GGA-PBEsol gives Mg3As2O8 (space group Cmce, No. 64) an electron effective mass of 0.38 m_e.